{"compound": "2H-Se2W", "system": "O–Cl defect pair (OSe–ClSe), 2H polytype, at the measured lattice, charge +1, C3v symmetry, local vibrational mode: the 3rd highest of 4", "method": "RPBE", "remark": "may lie within the host's longitudinal optical band", "harmonic wavenumber [cm-1]": 307}
{"compound": "wurtzite GaN", "space_group": "P63mc, no. 186", "system": "N–Si defect pair (N_i–Si_Ga), charge +1, Cs symmetry, local vibrational mode: the 10th highest of 11, in a phonon gap", "method": "r²SCAN", "remark": "its lab check passed, but had no case like this", "harmonic wavenumber [cm-1]": 386, "harmonic wavenumber (¹⁵N in place of ¹⁴N at the defect's N) [cm-1]": 386, "harmonic wavenumber (³⁰Si in place of ²⁸Si at the defect's Si) [cm-1]": 381}
{"compound": "clean GaAs(110)", "system": "band of the antisymmetric C-H stretch of CH3 bonded to N (the higher in wavenumber of 2 such; 2 modes per cell) at the reacting site after the step SiMe3(NMe2) → SiMe3* + NMe2*, lateral cell size 1.4 nm²", "method": "rev-vdW-DF2", "remark": "the product may have lower forms", "harmonic wavenumber (intensity-weighted mean) [cm-1]": 2977}
{"compound": "one-third dissociated H2S monolayer on zinc-blende ZnS(110) (one molecule per surface Zn, fragments SH and H)", "system": "band of the bend of SH bonded to Si and Zn (the lower in wavenumber of 2 such; one mode per cell) at the reacting site after the step S-H* + SiMe3(NMe2) → S-SiMe3* + HNMe2, lateral cell size 1.2 nm²", "method": "PBEsol", "remark": "the product may have lower forms", "harmonic wavenumber [cm-1]": 469}
{"compound": "α-cristobalite SiO2(101) with 4.9 single silanols per nm²", "system": "band of the symmetric C-H stretch of CH3 bonded to Si (2 modes per cell) at the reacting site after the step O-H* + SiMe3(OMe) → O-SiMe2(OMe)* + CH4, 1.6 nm² cell", "method": "PBEsol", "remark": "such values missed their lab check in r2SCAN+rVV10; the product may have lower forms", "harmonic wavenumber (intensity-weighted mean) [cm-1]": 2953}
{"compound": "hydroxylated (1-102) surface of α-Al2O3 at OH coverages of 4.1 nm⁻² (terminal) and 4.1 nm⁻² (bridging)", "system": "band of the rock of CH3 bonded to Si (the highest in wavenumber of 3 such; 3 modes per cell) at the reacting site after the step O-H* + SiMe3(NMe2) → O-SiMe3* + HNMe2, lateral cell size 1.2 nm²", "method": "rev-vdW-DF2", "remark": "such values missed their lab check in r2SCAN+rVV10; the product may have lower forms", "harmonic wavenumber (intensity-weighted mean) [cm-1]": 835}
{"compound": "Si(111)–OH at 100% coverage of the Si atop sites", "system": "band of the Si-O stretch of OH bonded to Si (one mode per cell), lateral cell size 1.2 nm²", "method": "rev-vdW-DF2", "remark": "an idealized termination", "harmonic wavenumber [cm-1]": 822}
{"compound": "cubic InP", "space_group": "F-43m, no. 216", "system": "S–Be defect pair (SP–BeIn), charge 0, C3v symmetry, local vibrational mode: the 3rd highest of 6, mostly of atoms other than the defect's Be, 2-fold degenerate, in a phonon gap", "method": "PBEsol at r2SCAN's lattice", "remark": "its lab check passed, but had no case like this", "harmonic wavenumber (64-site cell, one k-point) [cm-1]": 244}
{"compound": "hydroxylated m-HfO2(001) surface at a bridging OH coverage of 7.6 nm⁻²", "system": "band of the bend of OH bonded to two Hf (mixed with the antisymmetric Hf-O stretch of OH bonded to two Hf; symmetric Hf-O stretch of OH bonded to two Hf; the 4th highest in wavenumber of 5 such; one mode per cell) at the reacting site before the step O-H* + HfCl4 → O-HfCl3* + HCl, lateral cell size 1.1 nm²", "method": "PBEsol", "remark": "such values missed their lab check in r2SCAN+rVV10; less sure, as it couples to atoms that were held", "harmonic wavenumber [cm-1]": 469}
{"compound": "bare molybdenum (110) substrate", "system": "band of the antisymmetric C-H stretch of CH3 bonded to Ga and Mo (one mode per cell) at the reacting site after the step GaMe3 → GaMe2* + Me*, lateral cell size 1.1 nm²", "method": "PBEsol", "remark": "such values missed their lab check in r2SCAN+rVV10; the product may have lower forms", "harmonic wavenumber [cm-1]": 3043}
{"compound": "dimerized Ge(100)-(2×1) slab with one Ge–SH and one Ge–H bond per dimer (all Ge–SH on the same side of the row)", "system": "band of the bend of GeH bonded to three Ge (2 modes per cell) at the reacting site before the step S-H* + MoO2Cl2 → S-MoO2Cl* + HCl, lateral cell size 1.3 nm²", "method": "r2SCAN+rVV10", "harmonic wavenumber (intensity-weighted mean) [cm-1]": 552, "harmonic wavenumber with D in place of H [cm-1]": 395}
{"compound": "bixbyite In2O3", "system": "Zn–Si defect pair (ZnIn–SiIn), charge 0, C1 symmetry, local vibrational mode: the 4th highest of 4 found about its light atoms, mainly a stretch of O-Si", "method": "r²SCAN", "remark": "its lab check passed, but had no case like this; the structure may be metastable in r2SCAN", "harmonic wavenumber [cm-1]": 712, "harmonic wavenumber (³⁰Si in place of ²⁸Si at the defect's Si) [cm-1]": 707, "harmonic wavenumber (¹⁸O in place of ¹⁶O at an O 1.70 Å from the defect's Si) [cm-1]": 697}
{"compound": "β-Si3N4(0001) functionalized with OH at 6.0/nm² and NH at 6.0/nm²", "system": "band of the bend of NH bonded to two Si (mixed with the antisymmetric Si-N stretch of NH bonded to two Si; one mode per cell) at the reacting site after the step O-H* + SiMe3(NMe2) → O-SiMe3* + HNMe2, lateral cell size 1.5 nm²", "method": "r2SCAN+rVV10", "remark": "such values missed their lab check in r2SCAN+rVV10; the product may have lower forms", "harmonic wavenumber [cm-1]": 1184}
{"compound": "bare Ru(0001)", "system": "band of the twist of CH2 bonded to three Ru (mixed with the antisymmetric Ru-C stretch of CH2 bonded to three Ru; one mode per cell) at the reacting site after the step Me* → CH2* + H* (earlier: Me is adsorbed alone), 1.0 nm² cell", "method": "r2SCAN+rVV10", "remark": "such values missed their lab check in r2SCAN+rVV10; the product may have lower forms", "harmonic wavenumber [cm-1]": 423}
{"compound": "2H-MoS2", "system": "C substituting for S (CS), 2H polytype, at the measured lattice, charge -1, C3v symmetry, local vibrational mode: the 2nd highest of 2, mainly a stretch of Mo-C, degenerate", "method": "r²SCAN", "harmonic wavenumber [cm-1]": 587, "harmonic wavenumber (¹³C in place of ¹²C at the defect's C) [cm-1]": 566}
{"compound": "4H-CSi", "system": "O–Cl defect pair (O_i–Cl_C), 4H polytype, charge 0, Cs symmetry, local vibrational mode: the only one found about its light atoms", "method": "PBEsol at r2SCAN's lattice", "harmonic wavenumber [cm-1]": 1017}
{"compound": "a-InGaZnO4 surface at a coverage of 6.9 OH/nm²", "system": "band of the torsion of OH bonded to Ga (one mode per cell) at the reacting site before the step O-H* + WF6 → O-WF5* + HF, lateral cell size 1.2 nm²", "method": "r2SCAN+rVV10", "remark": "such values missed their lab check in r2SCAN+rVV10; one small patch, and a learned potential made the glass", "harmonic wavenumber [cm-1]": 522, "harmonic wavenumber with D in place of H [cm-1]": 381}
{"compound": "alpha-quartz GeO2", "system": "Si substituting for Ge (SiGe), charge 0, C2 symmetry, local vibrational mode: the highest of 10", "method": "r²SCAN", "remark": "its lab check passed, but had no case like this; may lie within the host's longitudinal optical band", "harmonic wavenumber [cm-1]": 1028, "harmonic wavenumber (³⁰Si in place of ²⁸Si at the defect's Si) [cm-1]": 1020}
{"compound": "cubic O3Sc2", "system": "N substituting for O (NO), charge +2, C1 symmetry, local vibrational mode: the only one, mainly a stretch of O-N", "method": "r²SCAN", "remark": "its lab check passed, but had no case like this", "harmonic wavenumber [cm-1]": 1038, "harmonic wavenumber (¹⁵N in place of ¹⁴N at the defect's N) [cm-1]": 1019, "harmonic wavenumber (¹⁸O in place of ¹⁶O at an O 1.38 Å from the defect's N) [cm-1]": 1012}
{"compound": "zincblende GaP", "system": "vacancy–N defect pair (VP–NP), charge -1, C1 symmetry, local vibrational mode: the 3rd highest of 3", "method": "HSE06 at r2SCAN's lattice", "harmonic wavenumber (64-site cell, one k-point) [cm-1]": 450}
{"compound": "hydroxylated m-ZrO2(001) surface at a bridging OH coverage of 7.5 nm⁻²", "system": "band of the bend of OH bonded to two Zr (mixed with the antisymmetric Zr-O stretch of OH bonded to two Zr; the 4th highest in wavenumber of 4 such; one mode per cell) at the reacting site after the step O-H* + HfCl4 → O-HfCl3* + HCl, lateral cell size 1.1 nm²", "method": "r2SCAN+rVV10", "remark": "such values missed their lab check in r2SCAN+rVV10; the product may have lower forms; less sure, as it couples to atoms that were held", "harmonic wavenumber [cm-1]": 421}
{"compound": "bare aluminum (111) substrate", "system": "band of the Al-Cl stretch of Cl bonded to Al (one mode per cell) at the reacting site before the step MoCl4* → MoCl3* + Cl* (earlier: MoCl5 dissociates at its bond to Cl), lateral cell size 1.1 nm²", "method": "r2SCAN+rVV10", "remark": "such values missed their lab check in r2SCAN+rVV10", "harmonic wavenumber [cm-1]": 436}